r2SCAN+rVV10 gives an unsupported (100) thin film of polar orthorhombic HfO2 (space group Pmn21) with a thickness of 7 metal-atom layers (clean slab, indexed to a 3.4 × 5.1 × 3.8 Å bulk cell) (remark: not checked against measurements; it may have no barrier to the lower form; only metastable; the k-mesh can miss a band edge) an energy from the valence band maximum to the vacuum level (average of both surfaces) of 5.59 eV, an E_vac − E_CBM averaged over both faces of 1.99 eV and a calculated VBM–CBM gap (counting any surface states) of 3.60 eV. one-shot HSE06 on r2SCAN+rVV10 orbitals and geometries predicts that a free-standing (111) film of 8 cation layers cut from polar orthorhombic (Pca21) ZrO2 (polar axis c, bare) (remark: not checked against measurements; the k-mesh can miss a band edge) has an ionisation energy of the positively polarised face of 5.36 eV, an ionization potential of the negatively polarized surface of 7.91 eV, an EA of the positively polarized surface of 2.38 eV, an EA of the negatively polarized surface of 4.93 eV and a calculated VBM–CBM gap (counting any surface states) of 2.98 eV. r2SCAN+rVV10 gives a free-standing (111) film of 8 cation layers cut from monoclinic (P21/c) Hf0.5Zr0.5O2 (Hf and Zr in alternate planes, bare) (remark: the same calculation in HSE06 missed its lab check; the k-mesh can miss a band edge) a mean bulk-based ionization potential (IP) of the top and bottom surfaces of 7.31 eV. one-shot HSE06 on r2SCAN+rVV10 orbitals and geometries gives a free-standing (001) film of 6 cation layers cut from anatase (I41/amd) TiO2 (2×2 cell, with 1 × (O replaced by 2 F) on each face per 57 Å² cell) (remark: this method missed its lab check; the k-mesh can miss a band edge) a mean bulk-based ionization potential (IP) of the top and bottom surfaces of 8.68 eV. r2SCAN+rVV10 predicts that an isolated slab of 6 cation layers cut parallel to the (001) plane of β-Ga2O3 (space group C2/m) (1 H2O adsorbed per side per 37 Å², (2×1) surface unit cell, indices of the 12.2 × 3.0 × 5.8 Å bulk cell) (remark: not checked against measurements; sensitive to the arrangement of H; the k-mesh can miss a band edge) has an energy from the valence band maximum to the vacuum level (average of both surfaces) of 6.75 eV, an E_vac − E_CBM averaged over both faces of 4.12 eV and a calculated VBM–CBM gap (counting any surface states) of 2.63 eV.